Within DFT (r2SCAN), the F_C–Va_Si pair in 4H-SiC (at the hexagonal C site and the quasi-cubic Si site, total magnetic moment 0 μB (charge -1) and 1 μB (charge -2), metastable state of charge -2) (remark: this method missed its lab check) is found to have a charge-state transition level (-1/-2) referenced to the VBM of 2.32 eV and a charge-state transition level (-1/-2) under the CBM of 0.29 eV.

C_Si in quartz (SiO2) (space group P3_221) (energetically preferred configuration in each charge state) was studied in hybrid DFT (HSE06) (remark: not checked against measurements), where its charge-state transition level (+1/0) referenced to the VBM equals 0.96 eV, its pressure coefficient of the (+1/0) transition level relative to the valence band maximum equals -126 meV/GPa and its linear pressure coefficient of E_CBM − ε(+1/0) equals 231 meV/GPa.

Within DFT (r2SCAN), Va_N in β-Si3N4 (at the N site with 3 Si neighbors (average distance 1.73 Å), spin moment 0 μB in the +1 charge state and 1 μB in the 0 charge state) (remark: this method missed its lab check) is found to have a charge-state transition level (+1/0) referenced to the VBM of 2.22 eV and a charge-state transition level (+1/0) under the CBM of 2.77 eV.

Within rev-vdW-DF2, an extra S atom at an in-layer interstitial site of free-standing ML 2H-WS2 at 2% compressive biaxial strain (remark: the same atoms are lower as another defect; such values missed their lab check) is found to have a charge-state transition level (+2/+1) referenced to the VBM of -0.49 eV, a charge-state transition level (+2/+1) under the CBM of 2.37 eV, a vacuum-aligned ε(+2/+1) of -6.34 eV, a charge-state transition level (+1/0) referenced to the VBM of 0.22 eV, a charge-state transition level (+1/0) under the CBM of 1.66 eV and a vacuum-aligned ε(+1/0) of -5.63 eV.

Within DFT (r2SCAN), Zr on Al's site in wurtzite AlN (space group P63mc) (in its lowest form at each charge) (remark: not checked against measurements) is found to have a charge-state transition level (0/-1) referenced to the VBM of 4.64 eV, a pressure coefficient of the (0/-1) transition level relative to the valence band maximum of 8 meV/GPa and a linear pressure coefficient of E_CBM − ε(0/-1) of 34 meV/GPa.

Within DD-r2SCAN, interstitial Co in monoclinic HfO2 (space group P21/c) (net spin 1 μB at charge +2 and 2 μB at charge +1) is found to have a charge-state transition level (+2/+1) referenced to the VBM of 3.45 eV and a charge-state transition level (+2/+1) under the CBM of 3.13 eV.

In interstitial in a-Al3O3N (average of the lowest-energy sites of the cells) was studied in HSE06 on r2SCAN geometries (remark: not checked against measurements; a learned potential made the glass), where its charge-state transition level (+3/+1) referenced to the VBM equals 2.35 eV.

Within hybrid DFT (HSE06), the Va_Al–Va_O pair in alpha-Al2O3 (space group R-3c) (energetically preferred configuration in each charge state) (remark: not checked against measurements) is found to have a charge-state transition level (+1/0) referenced to the VBM of 1.23 eV, a pressure coefficient of the (+1/0) transition level relative to the valence band maximum of -4 meV/GPa and a linear pressure coefficient of E_CBM − ε(+1/0) of 55 meV/GPa.

Co on Zn's site in ZnInGaO4 (space group R3m) was studied in hybrid DFT (HSE06) (remark: less sure for a partly filled d or f shell; the host's gap may be too narrow; this method missed its lab check), where its charge-state transition level (+1/0) referenced to the VBM equals 1.62 eV and its charge-state transition level (+1/0) under the CBM equals 1.42 eV.

a single Y atom adsorbed on a suspended 2H-MoS2 monolayer was studied in rev-vdW-DF2 (remark: the same atoms are lower as another defect; such values missed their lab check), where its charge-state transition level (+1/0) referenced to the VBM equals 1.04 eV, its charge-state transition level (+1/0) under the CBM equals 0.69 eV, its vacuum-aligned ε(+1/0) equals -5.12 eV, its charge-state transition level (0/-1) referenced to the VBM equals 1.89 eV, its charge-state transition level (0/-1) under the CBM equals -0.16 eV and its vacuum-aligned ε(0/-1) equals -4.27 eV.

Sn on Si's site next to interstitial C in diamond cubic Si (space group Fd-3m) (in its lowest form at each charge) was studied in DD-r2SCAN, where its charge-state transition level (+1/0) referenced to the VBM equals 0.30 eV, its pressure coefficient of the (+1/0) transition level relative to the valence band maximum equals -7 meV/GPa and its linear pressure coefficient of E_CBM − ε(+1/0) equals -10 meV/GPa.

Within hybrid DFT (HSE06), Be_B in h-BN (space group P6_3/mmc) (remark: the host's gap may be too narrow; not checked against measurements) is found to have a charge-state transition level (0/-1) referenced to the VBM of 0.82 eV and a charge-state transition level (0/-1) under the CBM of 4.70 eV. In the lab, BN (cubic (zincblende), F-43m) shows a defect level above the valence band of 0.23 eV (single crystal, for Be, acceptor, activation energy from electrical properties). In the lab, BN (zinc blende, F-43m) shows a defect level above the valence band of 0.3 eV (for Be, acceptor, activation energy, electrical measurements).